DFT results

Formula, Symmetry, System, Theory, Remark, Result
Cl-covered Ge(001)-2×1, -, "neutral As atom on Ge's site, 1.28 nm² cell", r²SCAN+rVV10, this method missed its lab check, "segregation energy to the first (top) atomic layer from the 9th (negative = energetically favored) 0.35 eV; layer-9-to-layer-2 segregation energy, negative values favour segregation -0.22 eV; energy change on moving the atom from the ninth to the third layer, between dimer rows 0.00 eV; E_seg, 9th → 3rd layer, under a dimer row (negative if favorable) -0.15 eV; segregation energy from layer 9 to layer 4 (between dimer rows), negative if favorable -0.04 eV; segregation energy from the ninth to the fourth atomic layer (under a dimer row), negative if favourable -0.09 eV"
a-InGaZnO₄ (cooling rate 270 K/ps), -, "H atom (neighbours Zn at 1.72 Å (which has 3 O), In at 1.95 Å (4 O); nearest O at 2.62 and 2.63 Å) at an O vacancy holding one H (charge +1; as H on metal; the missing O was bonded to 2 In and 1 Zn; nearest metals Zn at 1.9 Å, In at 2.1 Å, In at 2.3 Å, Ga at 3.2 Å and Ga at 3.3 Å)", HSE06 on r²SCAN geometries, "such values missed their lab check, which had only other elements; a learned potential made the glass", ²H quadrupole coupling constant C_Q 0.059 MHz; EFG asymmetry parameter η 0.15
cyclo[CCHCHCHCHCH]* → cyclo[CCCHCHCHCH]* + H* on Ir(211), -, -, r²SCAN+rVV10//rev-vdW-DF2, not checked against measurements, "surface reaction energy ΔE, each adsorbate in its own cell 0.06 eV"
one Ne atom on free-standing monolayer h-BN with a ten-atom hole (two fused rings) whose 8 rim atoms each carry one H, -, "the relaxed defect's two sides differ, and one is called the upper", rev-vdW-DF2 on r²SCAN+rVV10 geometries, "r2SCAN+rVV10 missed its lab check on the few such cases measured; partly strain, at r2SCAN+rVV10's lattice constant", "saddle-point energy for passage through the sheet, referenced to the gas phase 0.047 eV; barrier to pass through the sheet from its physisorption well on the upper side 0.087 eV"
bare W(110), -, "reaction [Cl]* + Hf(NMe2)4 → NMe2* + [Cl]Hf(NMe2)3 (Hf(NMe2)4 = tetrakis(dimethylamido)hafnium) at a full inhibitor layer of trichloro(propyl)silane (bound by Si(nPr)Cl3 → SiC3H7* + 3 Cl*; 1.3 per nm²), 1.48 nm² cell", rev-vdW-DF2//r²SCAN+rVV10, not checked against measurements, E(separated products) − E(separated reactants) -0.71 eV
low quartz (silicon dioxide), -, Y substituting for Si, DD-RSH-CAM, a charge may not be stable; this method missed its lab check on levels, zero-phonon line for electron capture in charge state 0 6.98 eV; structural relaxation energy after a defect of charge 0 captures an electron 2.91 eV; mean phonon energy of the q → q − 1 electron-capture transition with q = 0 66 meV; classical nonradiative multiphonon (NMP) barrier for electron capture in charge state 0 1.43 eV; emission maximum assuming radiative electron capture by a center of charge 0 4.07 eV; emission FWHM at 300 K for electron capture in charge state 0 1.12 eV
polar orthorhombic HfO₂ (space group 29) with cation-site Y at 6.25% and compensating O vacancies on 1.56% of the O sublattice, -, "(001) film, +3% biaxial strain, one Hf₃₀Y₂O₆₃ SQS", HSE06 on r²SCAN+rVV10 geometries, not checked against measurements, theoretical band-gap energy (counting any defect levels) 4.99 eV
substitutional nitrogen impurity (N_O) in amorphous In-Ga-Zn-O of composition In:Ga:Zn = 2:2:1, -, "O site, original bond lengths 1.93 Å (Ga), 2.09 Å (In), 2.15 Å (Zn), 2.15 Å (In)", HSE06, "a learned potential made the glass; not checked against measurements, and a related check on crystals missed; the RPA puts such levels lower in energy; one site in one model", (+1/-1) transition level below the conduction band 0.80 eV
"NH3 adsorbed on zinc-blende ZnS(110), with one H2S for each top Zn, a third of them split into SH and H", -, "adsorbed as the whole molecule, 0.82 per square nanometre", r²SCAN+rVV10, "the surface is metastable, as it has a lower form; at best metastable, as a reacted form is lower in r2SCAN+rVV10", "E_def(surface) 0.14 eV; ΔE_def of the adsorbate 0.00 eV; interaction term of the adsorption energy, with adsorbate and surface in their deformed geometries -0.62 eV; nonlocal dispersion component of E_ads -0.10 eV; zero-point vibrational energy difference upon adsorption 0.08 eV; largest harmonic wavenumber of the adsorbed species 3588 cm-1"
solute hydrogen at the asymmetric (10 -6 -4 1)/(8 -6 -2 -9) interface between two hcp ruthenium grains misoriented by 70°, -, "energetically lowest configuration sampled, 7.94 solute atoms per square nanometre", RPBE, not checked against measurements; the solute changed the boundary's structure; a lower structure may exist, "segregation energy from its most stable site in bulk Ru, mean per solute atom (negative if bound) -0.32 eV"
hydroxylated hexagonal La₂O₃(0001) at a coverage of 10.0 OH per nm², -, "reaction O-H* + O-Hf(C5H5)(NMe2)2* → (O)2Hf(C5H5)(NMe2)* + HNMe2 (later ligand exchange; following O-H* + HfCp(NMe2)3 → O-Hf(C5H5)(NMe2)2* + HNMe2; the grafted Hf is bonded to one O and one OH of the surface), 1.20 nm² slab cell", RPBE//r²SCAN+rVV10, r2SCAN+rVV10 missed its lab check on barriers, "activation barrier 0.27 eV; reverse activation energy from the adsorbed products 0.48 eV; maximum uphill energy along the full pathway through desorption, from any state to any later one 0.27 eV"
Sn₃PtBa, "I4mm, #107", r²SCAN geometry, r²SCAN + SOC, -, ⟨v_F⟩ 7.47 ×10⁵ m/s
Ru(C6H6)(chd) adsorbed on Al-terminated RuAl(100), -, "chd: 1,3-cyclohexadiene", rev-vdW-DF2, this method missed its lab check on binding energies, "ΔG of adsorption at 200 °C and a pressure of 10 Pa, harmonic adsorbate model 0.70 eV; ΔG of adsorption at 300 °C and a pressure of 10 Pa, harmonic adsorbate model 0.97 eV; ΔG of adsorption at 400 °C and a pressure of 10 Pa, harmonic adsorbate model 1.23 eV"
adsorbate-free Si(100) with buckled Si-Si dimers in a p(2×2) arrangement, -, "surface Si atom (bonded to 3 Si, and to C of the adsorbate; 0.4 Å below the adsorbate-free surface's top heavy atom; one of 2 alike) beside intact adsorbed C2H2, surface concentration Γ = 0.85 nm⁻²", HSE06 ΔSCF on r²SCAN+rVV10 geometries, -, Si 2p3/2 XPS binding energy referred to the vacuum level of the surface before adsorption and calibrated to a single measured peak 104.17 eV; XPS chemical shift of Si 2p3/2 from the substrate component -0.12 eV
isolated neutral Fe–Ge atom pair, -, "lowest state found, impact parameter b = 0, vs. E_cm", scalar-relativistic MP2, "not checked against measurements; less sure, as one determinant describes the pair poorly", minimum interatomic separation R_min in a collision at 3 eV 1.681 Å; minimum interatomic separation R_min in a collision at 30 eV 1.232 Å
GaP, F-43m, "Ge on Ga's site at the coherent twin boundary on (111), a rotation twin, charge +1, relative to its site in the bulk on the polar fault's lower-energy side", r²SCAN (VASP), not checked against measurements; uncertain by about 0.005 eV from the potential step across the fault, "site energy at 1.2 Å from the fault center toward the anion face (hexagonal stacking) 0.002 eV; site energy at 2.0 Å from the fault center toward the cation face (cubic stacking) -0.005 eV; segregation energy E_seg (negative if favorable) in locally cubic stacking, 4.3 Å from the fault center on the anion-face side 0.002 eV; site energy at 5.1 Å from the fault center toward the cation face (cubic stacking) 0.001 eV; segregation energy E_seg (negative if favorable) in locally cubic stacking, 7.5 Å from the fault center on the anion-face side 0.000 eV"
amorphous In-Ga-Zn-O (In:Ga:Zn = 2:1:2), -, "Ga atom (bonded to 4 O; 4.00 Å from the defect) at interstitial H (charge +1; as a hydroxyl; nearest metals Ga at 2.3 Å, Zn at 2.5 Å, In at 2.5 Å, Ga at 2.6 Å and Zn at 2.9 Å)", HSE06 on r²SCAN geometries, such values missed their lab check; a learned potential made the glass, ⁷¹Ga quadrupole coupling constant (C_Q) 19.1 MHz
oxygen vacancy with incorporated chlorine near the interface between amorphous HfO₂ and the amorphous InGaZn₄O₇ beneath it, -, 0.6 Å from interface 1 on the amorphous InGaZn₄O₇ side, r²SCAN, one site in one model; a nearby site is lower; a lower state of another sort isn't counted; includes a wider rearrangement of the stack; a lower structure may be missing; not checked against measurements, "energy change on passivation, atoms exchanged with Cl₂ molecules, Fermi level at midgap of amorphous InGaZn₄O₇ (negative if exothermic) -1.12 eV; ΔE_pass for HCl → passivated defect + 1/2 H₂, E_F at midgap of a-InGaZn₄O₇ (negative = exothermic) -0.15 eV"
an isolated pair of neutral He and Zn atoms, -, "lowest electronic state found, relative to the separate atoms", scalar-relativistic Hartree-Fock, not checked against measurements, interatomic potential energy U(r) at r = 2 Å 0.800 eV; interatomic potential energy U(r) at r = 2.2 Å 0.510 eV; interatomic potential energy U(r) at r = 2.4 Å 0.322 eV; interatomic potential energy U(r) at r = 2.6 Å 0.201 eV; interatomic potential energy U(r) at r = 2.8 Å 0.124 eV; interatomic potential energy U(r) at r = 3 Å 0.076 eV
"initially bare Pt(111), after adsorbing 5.0 H per nm²", -, 0.80 nm² cell, r²SCAN+rVV10, r2SCAN+rVV10's magnetism here may be an artefact, broken backbonds per supercell 0.0
cyclo[CCHCHCHCHCH] adsorbed on Al-terminated γ-TiAl(110), -, -, optB88-vdW//rev-vdW-DF2, the same calculation in rev-vdW-DF2 missed its lab check, formation energy relative to CH₄(g) and H₂(g) 6.50 eV
amorphous In-Ga oxide (In:Ga = 3:1), -, "In atom (bonded to 6 O; 3.21 Å from the defect) at interstitial H (charge +1; as a hydroxyl; nearest metals In at 2.7 Å, In at 2.8 Å, In at 2.8 Å, In at 3.0 Å and In at 3.0 Å)", HSE06 on r²SCAN geometries, "such values missed their lab check, which had only other elements; a learned potential made the glass; includes a lasting rearrangement of the glass", ¹¹⁵In quadrupole coupling C_Q (eQV_zz/h) 245 MHz
gas-phase reaction AlCl2(NHEt) → AlCl2 + NHEt, -, -, a collision-limit estimate on PBE0-D3(BJ), not checked against measurements, "log10(k∞,max/s⁻¹) at 200 °C -24.6; log10(k∞,max/s⁻¹) at 300 °C -16.9; log10(k∞,max/s⁻¹) at 400 °C -11.6"
Li₇Ge₂, "Cmmm, #65", r2SCAN-optimized geometry with lattice parameters c < a < b, r²SCAN + SOC + Boltzmann transport with a constant mean free path, the same calculation in r2SCAN missed its lab check; so anisotropic that a polycrystal's value can lie far from the mean, apparent carrier density 1/(e·abs(⟨R_H⟩)) at 295 K 2.27 ×10²² cm⁻³; carrier Hall mobility normalised to a mean free path of 1 nm at 295 K 0.556 cm²/(V s)
an isolated pair of neutral Co and Zr atoms, -, "lowest electronic state found, relative to the separate atoms", scalar-relativistic MP2, "not checked against measurements; less sure, as one determinant describes the pair poorly", interatomic potential energy U(r) at r = 1 Å 93.96 eV; interatomic potential energy U(r) at r = 1.1 Å 52.74 eV
"(Ca, Ge)-codoped w-AlN with Ca on 16.7% and Ge on 16.7% of cation sites", -, "fully relaxed, single Al₃₂Ca₈Ge₈N₄₈ SQS", PBEsol, the same calculation in r2SCAN+rVV10 missed its lab check, "ε∞ (E ⊥ c) 5.13; electronic contribution-only relative permittivity ε_∞,33, 3 ∥ c 5.29"
a free-standing (011) film of 3 cation layers cut from non-polar orthorhombic (Pbcn) ZrO2, -, "indexed on a 5.0 × 5.6 × 5.2 Å cell, bare", r²SCAN+rVV10, "not checked against measurements; the Pbcn crystal isn't quite a minimum; the film left that phase as it relaxed, and what it became depends on the search", "surface excess stress per side of the slab, parallel to the 5.03 Å cell axis (negative if compressive) -1.33 N/m; excess in-plane normal force per unit width per face perpendicular to the 5.03 Å cell edge (positive in tension) -1.18 N/m; unsigned excess shear stress τ per film face along the cell's 5.03 Å side 0.34 N/m"
vacuum-separated Hf₀.₅Zr₀.₅O₂ (010) slab containing 6 cation planes and constructed from the non-centrosymmetric orthorhombic structure (space group Pca2_1), -, "(1×2) surface cell, no adsorbates, polar axis along [001], Hf and Zr on alternating planes", HSE06 on r²SCAN+rVV10 geometries, not checked against measurements; it may have no barrier to the lower form; only metastable; the k-mesh can miss a band edge, ionisation energy (mean of both faces) 8.11 eV; E_ea averaged over the two sides 2.86 eV; theoretical band-gap energy (counting any surface states) 5.25 eV
zincblende gallium(III) arsenide, "F-43m, #216", "Sc substituting for Ga, with 1 × 10²⁰ cm⁻³ of charge-neutral defects", HSE06 (partly with r²SCAN force constants) + T-matrix and Boltzmann transport, "the same calculation in r2SCAN missed its lab check; from a small supercell, whose images affect the defect strongly", κ_L at 200 K 38.4 W m⁻¹ K⁻¹; κ_L at 400 K 21.7 W m⁻¹ K⁻¹; κ_L at 600 K 15.1 W m⁻¹ K⁻¹
gaseous CHI, -, name: iodomethylene, r²SCAN-D4//ωB97X-D3(BJ), not checked against measurements, first VDE of the corresponding monoanion 2.06 eV
scission of surface-bound CH₂C(O)N into surface-bound CH₂ and NCO on Cu(111), -, -, r²SCAN+rVV10//rev-vdW-DF2, the same calculation in rev-vdW-DF2 missed its lab check, forward activation barrier from the adsorbed reactant 0.84 eV
gas-phase dissociation AlCl(OMe) → Al(OMe) + Cl, -, -, B2GP-PLYP-D3(BJ)//ωB97X-D3(BJ), not checked against measurements, bond cleavage energy at 0 K 2.97 eV